Computed values

Compound  Space group  System  Theory  Result
zinc-blende cadmium telluride  -  defect pair of a H interstitial defect and a H interstitial defect  hybrid DFT (HSE06)  binding energy Eb for Fermi energy at the valence band edge (isolated defects minus complex) -0.02 eV; binding energy Eb for Fermi energy at mid-gap (isolated defects minus complex) 1.50 eV; binding energy Eb for Fermi energy at the conduction band edge (isolated defects minus complex) 2.32 eV; binding energy Eb for neutral pair from neutral constituents (isolated defects minus complex) 3.01 eV
FePd3  I4/mmm  (112) surface, ending in FePd3 over FePd3  DFT (r2SCAN)  tensile surface stress τ averaged over in-plane directions 2.0 N/m